| crystal | space group | case | method | result |
|---|---|---|---|---|
| BaFeO$_3$ | Pm-3m | -2.25% biaxial strain in the (001) plane | r2SCAN meta-GGA | density of electronic states g(E) within roughly 0.2 eV on either side of the Fermi level 0.144 states/eV per atom; near-E$_F$ spin polarization 48.64 %; maximum spin magnetic moment on a single atom 3.409 Bohr magnetons; ΔE vs. the undeformed cell 10.61 meV atom⁻¹; average in-plane stress (σ$_{xx}$ + σ$_{yy}$)/2 (tensile > 0) -6.453 GPa |
| Ru$_4$PdSi$_5$ | P4/mmm | - | HSE06 hybrid DFT | density of electronic states g(E) within roughly 0.2 eV on either side of the Fermi level 0.136 states/eV per atom |
| HfTi$_2$C | Cmmm | on the lattice of HfTi2O | r2SCAN meta-GGA | density of electronic states g(E) within roughly 0.2 eV on either side of the Fermi level 0.750 states/eV per atom; ⟨v$_F$⟩ 3.162 10⁵ m/s |
| LaNiCuSi | P6$_3$mc | - | MGGAC | density of electronic states g(E) within roughly 0.2 eV on either side of the Fermi level 0.645 states/eV per atom |
| RhIr$_2$Al$_3$ | P4/mmm | - | HSE06 hybrid DFT | density of electronic states g(E) within roughly 0.2 eV on either side of the Fermi level 0.155 states/eV per atom |
| zinc-blende Sn$_{0.5}$Ge$_{0.5}$ | - | +4.5% biaxial strain in the (001) plane, other dimensions held | r2SCAN meta-GGA | density of electronic states g(E) within roughly 0.2 eV on either side of the Fermi level 0.050 states/eV per atom; ΔE vs. the undeformed cell 40.91 meV atom⁻¹; average in-plane stress (σ$_{xx}$ + σ$_{yy}$)/2 (tensile > 0) 4.511 GPa |
| RhPt | P4/mmm | - | HISS | density of electronic states g(E) within roughly 0.2 eV on either side of the Fermi level 1.193 states/eV per atom |
| Co2GaGe | Fm-3m | +4.5% biaxial strain in the (001) plane | WC | density of electronic states g(E) within roughly 0.2 eV on either side of the Fermi level 0.536 states/eV per atom; ⟨v$_F$⟩ 3.499 10⁵ m/s; near-E$_F$ spin polarization 15.19 %; maximum spin magnetic moment on a single atom 0.628 Bohr magnetons |